With r2SCAN+U+rVV10, we obtain for orthorhombic Br3 F1 Mn1 Tl2 (space group Immm) an E(VB) − E(VB−1) in the spin channel of the valence-band maximum of 0.12 eV.
With r2SCAN+rVV10, we obtain for Ba2HoInS5 (space group Cmc21) an In–S nearest-neighbor distance of 2.40 Å, a Ho–S nearest-neighbor distance of 2.61 Å and a Ba–S nearest-neighbor distance of 3.14 Å.
Calculations on trigonal Co1 Mg1 O6 Ru1 (space group P-31c) with r2SCAN+U yield a Co 3d partial density of states at the Fermi level per eV per Co atom of 0.24, a Ru 4d partial density of states at the Fermi level per eV per Ru atom of 0.77 and an O 2p partial density of states at the Fermi level per eV per O atom of 0.22.
With r2SCAN+rVV10, we obtain for monoclinic Ca3 Pd2 Sr1 (space group C2/m) an atomic volume of 32 Å³ per atom.
With r2SCAN+U, we obtain for V4O7F5 (space group C2) an atomic volume of 12 Å³ per atom.
With DFT-r2SCAN, we obtain for trigonal Cr1 Ir1 O6 Sr1 (space group P312) a heat of formation of -1.8 eV atom⁻¹.
With DFT-r2SCAN, we obtain for TiMo2CoP4 (space group P-3m1) a reflectance (λ = 450 nm) of 52 %, a reflectance (λ = 550 nm) of 48 %, a reflectance (λ = 633 nm) of 46 % and a reflectance (λ = 650 nm) of 46 %.
Calculations on hexagonal Al3 Eu1 Pd2 (space group P6/mmm) with DFT-r2SCAN yield a small-sphere absorption in water over the 400–700 nm range of 27 μm²/μm³ and a small-sphere absorption in water over the 700–1350 nm range of 4.5 μm²/μm³.
With r2SCAN+rVV10, we obtain for tetragonal Am1 Rb1 Se4 (space group P4/nbm) a magnitude of ms(Am) with SOC of 5.87 μ_B and a total spin magnetic moment with spin-orbit coupling of 5.89 μB per formula unit.
With DFT-r2SCAN, we obtain for ZrRu4Zn2Ge (space group P4/mmm) a spontaneous magnetization of 0.11 T and a DOS spin polarization at EF of -30 %.
With DFT-r2SCAN, we obtain for trigonal Pd4 Sc2 Sn3 (space group P-3m1) a bulk elastic modulus of 117 GPa.
Calculations on hexagonal Ca1 Pd6 Si4 (space group P-6m2) with DFT-r2SCAN yield a Pd–Si nearest-neighbor distance of 2.42 Å and a Ca–Si nearest-neighbor distance of 3.06 Å.
Calculations on tetragonal Cu3 Sc1 Zr2 (space group P4/mmm) with DFT-r2SCAN yield a principal EFG component Vzz at the Sc site of -0.60 ×10²¹ V/m², a Sc-site field-gradient asymmetry parameter of 0.00, an absolute value of eQV_zz/h at the scandium nucleus of 3.20 MHz, a highest ν_NQR(Sc) of 0.687 MHz, a principal EFG component Vzz at the Zr site of 1.17 ×10²¹ V/m² and a Zr-site field-gradient asymmetry parameter of 0.00.
Calculations on YSc3Cu4 (space group P4/mmm) with DFT-r2SCAN yield a single-crystal elastic constant C11 of 144 GPa, a single-crystal elastic constant C12 of 55.9 GPa, a single-crystal elastic constant C13 of 66.8 GPa, a single-crystal elastic constant C33 of 135 GPa, a single-crystal elastic constant C44 of 39.5 GPa and a single-crystal elastic constant C66 of 35.0 GPa.
Calculations on Mg4In2Ga3 (space group C2/m) with DFT-r2SCAN yield a plasma energy ħω_p of 7.55 eV, a root-mean-square Fermi velocity of 11.0 ×10⁵ m/s, a product of resistivity and mean free path of 10.0 ×10⁻¹⁶ Ω m², a minimum plasma frequency of 7.24 eV, a highest plasma frequency ωp in any direction of 7.72 eV and a resistivity–mean free path product along the best axis of 9.54 ×10⁻¹⁶ Ω m².
With DFT-HSE06, we obtain for full-Heusler YPd2Sb a theoretical bandgap energy of 0.0 eV.